Formula  Case  Theory  Remark  Mean polar displacement of Ti along a [Å]  Mean polar displacement of Ti along b [Å]  Mean polar displacement of Ti along c [Å]
perovskite modification of SrTiO<sub>3</sub>  (001) film at +2% biaxial strain, space group Ima2, pseudocubic axes a ≤ b  PBEsol  not checked against measurements; omits the quantum motion that keeps real SrTiO3 non-polar  0.122  0.122  0.000
(Mg, La) co-substituted perovskite SrTiO<sub>3</sub> (1 Mg on Ti sites and 2 La on Sr sites per 8 formula units)  stress-free P1 cell, most stable ordering found, pseudocubic frame with a ≤ b ≤ c  LDA  not checked against measurements; functionals disagree on how polar it is; omits the quantum motion that keeps real SrTiO3 non-polar; includes local shifts around the defects  0.010  0.021  0.023
a (001) superlattice of rutile TiO2 and HfO2  3 and 3 cation planes in turn, stress-free, space group Amm2, the ideal rutile cell's axes a ≤ b  LDA  not checked against measurements; functionals give different space groups; undoped rutile TiO2 comes out much too soft  0.047  0.047  0.000
a (110) superlattice of perovskite SrTiO3 and CaTiO3  1 and 1 cation planes in turn, stress-free, space group P42mc, pseudocubic axes a ≤ b  r²SCAN+rVV10  not checked against measurements; omits the quantum motion that keeps real SrTiO3 non-polar  0.000  0.000  0.143
anatase TiO<sub>2</sub>:Y (2 Y replacing Ti, 1 O vacancy, 16-formula-unit cell)  energetically preferred among sampled configurations, mechanically free, P1 structure, axes a ≤ b of the anatase parent cell  PBEsol  not checked against measurements; the anatase cell is probably only metastable; functionals disagree on whether it's polar; includes local shifts around the defects  0.008  0.009  0.011
rutile TiO<sub>2</sub>  (110) film at +3% biaxial strain, space group Ima2, the ideal rutile cell's axes a ≤ b  r²SCAN+rVV10  not checked against measurements; undoped rutile TiO2 comes out much too soft  0.000  0.000  0.045
perovskite SrTiO<sub>3</sub> with 1 Ti replaced by Hf in a supercell of 4 formula units  (001) film commensurately strained to SrVO<sub>3</sub>, P4 symmetry, pseudocubic coordinates with a ≤ b  LDA  not checked against measurements; for one orientation of the dopants; omits the quantum motion that keeps real SrTiO3 non-polar; includes local shifts around the defects  0.000  0.000  0.110
Ruddlesden-Popper Ca3Ti2O7  (001) film at +2% biaxial strain, space group Cmc21, the ideal Ruddlesden-Popper cell's axes a ≤ b  PBEsol  not checked against measurements  0.105  0.105  0.000